First-principles data

Within DFT-PBE, ordered Ta0.5Nb0.5O2 (No. 113) is found to have a formation energy of -2.56 eV per atom. Within DFT-r2SCAN, ordered GaAs0.8Sb0.2 (No. 119) (remark: doubtful: it includes the strain energy of another functional's geometry) is found to have a formation energy of -0.39 eV per atom.